Computed values

Formula, Space group, System, Method, Result
rhombohedral FeLa₂O₆Zn, #148, at 20 GPa, r2SCAN, electronic density of states near the Fermi level (within about 0.2 eV) 0.125 states/eV per atom; spin polarization near the Fermi level 98.13 %; maximum local spin moment 3.356 μB
1T-tantalum diselenide, #164, uniaxial [11-20] strain of -0.8%, rev-vdW-DF2, electronic density of states near the Fermi level (within about 0.2 eV) 0.519 states/eV per atom; average v_F 5.237 10⁵ m/s; E_strain 0.540 meV atom⁻¹; axial stress under uniaxial loading (tensile positive) -1.054 GPa